Calculated properties

[LDA] Be and Si co-doped wurtzite GaN (4.17% and 4.17% of cation sites, respectively), stress-free, Ga₄₄Be₂Si₂N₄₈ SQS supercell, one configuration, monodomain (remark: the same calculation in r2SCAN+rVV10 missed its lab check): d33 = 2.6 pm/V, d31 = -1.4 pm/V, d15 = -3.1 pm/V, thin-film piezoelectric coefficient d33,f along c, substrate-clamped = 1.89 pm/V
[optB88-vdW on rev-vdW-DF2 geometries] uncoated TiN(100) substrate, ordered monolayer of the carboxylic acid C7H5F9O2 (R-COOH → RCOO* + ½ H2, R = 1H,1H,2H,2H-perfluorohexyl), coverage 2.8 molecules nm⁻², 1 per surface cell (remark: not checked against measurements): average reaction energy per adsorbate (uncoated surface and gas as reference, negative = favourable) = -2.97 eV
[PBEsol on r2SCAN geometries] MoN (Pnma), Sn on N's site, rich limits set by the pure elements or spontaneous vacancies, ignoring other compounds (remark: not checked against measurements; the perfect host can distort, which makes this less sure): dissolution energy of Sn from bulk Sn (Mo-rich) = 8.01 eV, dissolution energy of Sn from bulk Sn (N-rich) = 9.08 eV
[r²SCAN] an extra Be atom in amorphous Mo2C, relaxed from the largest voids, mean over sites (remark: this method missed its lab check; a learned potential made the glass; single hops understate the barrier to diffusion): single-hop diffusion barrier, easiest hop = 1.39 eV, saddle-point solution energy of the lowest-barrier hop vs. bulk Be = 1.23 eV